First-principles data

Si self-diffusion along the Σ19 (331)[1-10] symmetric tilt grain boundary in diamond-cubic Si, Q = 0
functional: HSE06
remark: not checked against measurements; not relaxed in its magnetic state
Si vacancy migration energy along [1-10]: 1.24 eV
Si vacancy migration energy along [11-6]: 1.84 eV

V_In defect in the vicinity of the interface between Al2O3 and the As-terminated (001) surface of In0.5Ga0.5As, 2.3 Å into In0.5Ga0.5As from interface 2, lower As-terminated (001) In0.5Ga0.5As against Al2O3, site bonded to 4 As
functional: HSE06
remark: one site in one model; one charge is only metastable; the defect moves or rebonds away from this site; this method missed its lab check
thermodynamic charge-state transition energy (+1/0) from the valence band top of In0.5Ga0.5As: 0.86 eV
E_C − E_t (+1/0, In0.5Ga0.5As): -0.34 eV
ε(+1/0) − E_VBM, a-Al2O3: 4.44 eV
E_C − E_t (+1/0, a-Al2O3): 0.99 eV
thermodynamic charge-state transition energy (0/-1) from the valence band top of In0.5Ga0.5As: 0.86 eV
E_C − E_t (0/-1, In0.5Ga0.5As): -0.34 eV

Al3 Ni2 [P-3m1], Ga_{Al}, most favorable crystallographically distinct site, rich conditions limited only by the pure elements or spontaneous vacancies, no other intermetallics or compounds included
functional: PBEsol on r2SCAN geometries
remark: not checked against measurements
Ga impurity formation energy in the Ni-rich limit, referenced to bulk Ga: -0.81 eV
Ga impurity formation energy in the Al-rich limit, referenced to bulk Ga: 0.22 eV

the gas-phase protolysis TaCp(CO)4 + HCOOH → Ta(HCOO)(CO)4 + CpH
functional: PW6B95-D3(BJ)//ωB97X-D3(BJ)
remark: the same calculation in ωB97M-V missed its lab check on activation energies
enthalpy barrier at 298 K with respect to the free reactants on the singlet potential energy surface: 149.7 kJ mol⁻¹